When Ba₂Ta₅O₉ (P4/mmm) is calculated with DFT (r2SCAN), the shear modulus is 126 GPa, the E is 315 GPa, the Poisson's ratio ν is 0.25, the crystallographic density Dx is 10.4 g/cm³, the bulk modulus of elasticity is 206 GPa and the A^U is 0.20.
When Ir₂Zn₂Ga (P4/mbm) is calculated with DFT (r2SCAN), the E_form is -0.29 eV/atom.
We ran DFT (r2SCAN) on Pd₆InAs (P4/mmm) and found that its abs. cross section per particle volume (small sphere in water, 400–700 nm) is 12 μm²/μm³ and its abs. cross section per particle volume (small sphere in water, 700–1350 nm) is 3.1 μm²/μm³.
We ran DFT (r2SCAN) on Cr₂N (P2/c) and found that its average Bader volume of Cr is 11.3 Å^3 and its average Bader volume of N is 9.6 Å^3.